Calculated properties

Zn3MoO6 in R3
functional: AM05
theoretical min. direct gap: 1.784 eV

Hg5Sn3Se8 in R-3m
functional: GGA-PBEsol
cell volume per atom: 23.8 Å³ per atom

silver thallium telluride (AgTlTe) in Cmcm
functional: rMS-RPBEl
CBM effective mass: 0.09 m0

wurtzite InP in P63mc, +1.5% shear strain between [11-20] and [0001]
functional: HSE06
mean nearest-neighbour (NN) spacing: 2.550 Å
d_min(In–first shell): 2.550 Å
maximum first-shell In–neighbour separation r_max: 2.562 Å

Z phase (CrNTa)
functional: LDA
formation energy from the elements: -1.04 eV/atom

intermetallic Mo2RuIr5Al4 in I4/mmm, uniaxially strained by +0.8% along [100]
functional: r²SCAN
electronic DOS in a window of about ±0.4 eV centered on the Fermi energy: 0.284 states/eV per atom
energy difference ΔE with respect to the unstrained lattice: 1.034 meV atom⁻¹
uniaxial stress (tension positive): 2.954 GPa

sodium lithium gold fluoride (NaLiAu2F8) in C2/m, (001) biaxial strain, ε = +2.4%
functional: r²SCAN
lowest zone-centre optic mode frequency (negative when imaginary): -77.68 1/cm

InAl3P2Sb2 in Cm
functional: r²SCAN
hole effective mass (harmonic mean over directions): 0.227 m0

tungsten digermanide in I4/mmm, (001) biaxial strain, ε = -1%
functional: GGA-PBEsol
cell volume per atom: 14.7 Å³ per atom

lead tin selenide (Pb7SnSe8) in Fm-3m, lattice parameters set to Pb7SnS8 values
functional: r2SCAN0
theoretical energy gap: 0.57 eV

intermetallic TiRhPdAg in Pmmm, lattice parameters set to ZrRhPdAg values
functional: HSE06
electronic DOS in a window of about ±0.2 eV centered on the Fermi energy: 0.217 states/eV per atom
average v_F: 3.968 10⁵ m/s

PdRhCo3 in Cmmm
functional: PBEsol+DMFT
long-time d-shell moment in the paramagnet (maximum over sites): 1.078 μB
largest instantaneous d-shell moment m_inst: 1.727 μB
quasiparticle mass enhancement: 2.626